TmRh3C in Pm-3m, (100) surface, ending in Rh2C over TmRh
functional: r2SCAN meta-GGA
work function: 5.28 eV

W3B2 in P4/mbm, (110) surface, ending in W over 2 W
functional: r2SCAN meta-GGA
work function: 4.97 eV